ordered Ga0.8Al0.2P (space group I-4m2), under an applied pressure of 1.5 GPa | DD-r2SCANH (remark: doubtful) | index of refraction at 193 nm 2.102